Simulation summary

HSE06 ΔSCF on r2SCAN+rVV10 geometries run on dimerized (100) surface of Si0.5Ge0.5 with (2×1) periodicity and one hydrogen atom adsorbed on each dimer atom, Ga atom (in C2H6Ga; bonded to 2 C, and to Si of the surface) of the adsorbed product of the step Si-H* + GaMe3 → Si-GaMe2* + CH4, adsorption density 0.82 nm⁻² (remark: not checked against measurements; one random arrangement of the alloy; the product may have lower forms) finished: core-level Ga 2p3/2 binding-energy shift (relative to Ga bonded to 3 C in gaseous GaMe3) = -1.40 eV
r2SCAN ΔSCF on r2SCAN+rVV10 geometries run on bare GaN (10-10) substrate, surface Ga atom (bonded to 3 N, and to O of the adsorbate; 0.1 Å above the adsorbate-free surface's top heavy atom) beside reacted RuO4 (split into O3Ru (on Ga and N) and O (on Ga)), adsorption density 1.01 nm⁻² (remark: its lab check passed, but had no case like this; other products may be lower; less sure, as electrons probably drifted into a level that the hole pulls down) finished: core-level Ga 2p3/2 binding-energy shift (relative to the substrate's own line) = 0.80 eV, final-state (screening) part of the Ga 2p3/2 shift (relative to the substrate's own line) = 0.04 eV
r2SCAN ΔSCF on r2SCAN+rVV10 geometries run on hydroxylated β-Ga2O3(010) surface with 5.8 terminal and 5.8 bridging OH groups per nm², surface Ga atom (bonded to 5 O, and to F of the adsorbate; 1.9 Å below the adsorbate-free surface's top heavy atom; Ga-O 1.88 to 2.12 Å, Ga-adsorbate F 2.06 Å) beside intact adsorbed MoF6, adsorption density 0.73 nm⁻² (remark: its lab check passed, but had no case like this; at best metastable, as a reacted form is lower; a bond of the surface opens) finished: core-level Ga 2p3/2 binding-energy shift (relative to the substrate's own line) = 0.58 eV, initial-state part of the Ga 2p3/2 shift (relative to the substrate's own line) = 0.33 eV, final-state (screening) part of the Ga 2p3/2 shift (relative to the substrate's own line) = 0.25 eV
HSE06 ΔSCF on r2SCAN+rVV10 geometries run on bare In0.5Ga0.5As(110), surface Ga atom (bonded to 3 As, and to Cl of the adsorbate; 0.7 Å below the adsorbate-free surface's top heavy atom) beside intact adsorbed Cl2, coverage 0.69 per nm² (remark: its lab check passed, but had no case like this; the alloy is an ordered stand-in; at best metastable, as a reacted form is lower) finished: core-level Ga 2p3/2 binding-energy shift (relative to the substrate's own line) = 0.30 eV
PBEsol ΔSCF on r2SCAN+rVV10 geometries run on bare monoclinic ZrO2(-111), Ga atom (bonded to 3 C, and to O of the surface) of intact adsorbed GaEt3, coverage 0.75 per nm² (remark: not checked against measurements) finished: core-level Ga 2p3/2 binding-energy shift (relative to Ga bonded to 3 C in gaseous GaEt3) = -1.84 eV
PBEsol ΔSCF on r2SCAN+rVV10 geometries run on amorphous InGaZnO4 with 6.9 OH per nm², surface Ga atom (bonded to 4 O; 1.7 Å below the adsorbate-free surface's top heavy atom) beside the adsorbed product of the step O-In(acac)2* + H2O → O-In(OH)(acac)* + Hacac (earlier: In(acac)3 binds at O-H and loses acac as Hacac), coverage 0.86 per nm² (remark: its lab check passed, but had no case like this; one small patch, and a learned potential made the glass; the surface is metastable, as it has a lower form; the product may have lower forms) finished: core-level Ga 2p3/2 binding-energy shift (relative to the substrate's own line) = -0.10 eV
HSE06 ΔSCF on r2SCAN+rVV10 geometries run on (0001) surface of β-Si3N4 with OH and NH coverages of 6.0 and 6.0 nm⁻², Ga atom (bonded to 3 C, and to O of the surface) of intact adsorbed GaEt3, adsorption density 0.67 nm⁻² (remark: not checked against measurements; the surface is metastable, as it has a lower form) finished: core-level Ga 2p3/2 binding-energy shift (relative to Ga bonded to 3 C in gaseous GaEt3) = -1.23 eV
PBEsol ΔSCF on r2SCAN+rVV10 geometries run on hydroxylated (001) face of anatase-phase TiO2 bearing 4.7 terminal OH groups per square nanometer, Ga atom (bonded to 3 C, and to O of the surface) of intact adsorbed GaMe3, adsorption density 0.78 nm⁻² (remark: not checked against measurements; the real surface's full reconstruction is left out) finished: core-level Ga 2p3/2 binding-energy shift (relative to Ga bonded to 3 C in gaseous GaMe3) = -1.65 eV